Simulation summary

SiO2 on (001) silicon (model 3), Si atom (bonded to 1 Cl at 2.07 Å and 3 Si at 2.30 to 2.37 Å; bonded to the added Cl; 0.9 Å into the Si from the interface) at a Si dangling bond (backed by three Si, a centre of the Pb family) with added Cl (charge 0; 0.2 Å into the Si from the interface) in a stack | HSE06 ΔSCF (remark: atoms' shifts narrowly missed their lab check; one small model of the interface; the frozen core made Si's shifts 12% too large in test molecules) | Si 2p core-level shift relative to the mean binding energy inside defect-free Si: 0.71 eV
CNH on Al/Ni-terminated NiAl(110) | rev-vdW-DF2 | net Bader charge of the adsorbate: -1.49 e | adsorption-induced work function change at a coverage of one adsorbate per 0.94 nm²: -0.44 eV | highest adsorbate normal-mode frequency (harmonic approximation): 3352 cm^-1